According to r2SCAN ΔSCF on HSE06 geometries, a Ge atom (bonded to 1 Si at 2.40 Å and 2 Ge at 2.46 to 2.51 Å; 3.5 Å from the defect's centre; 3.2 Å into the Si0.5Ge0.5 from the interface) at a Ge vacancy (charge -2; 0.7 Å into the Si0.5Ge0.5 from the interface) in a stack of pseudomorphic Si0.5Ge0.5 on Si(001) (remark: atoms' shifts narrowly missed their lab check; one small model of the interface) has a Ge 2p XPS peak shift towards higher binding energy from the mean peak position inside defect-free Si0.5Ge0.5 of -0.92 eV.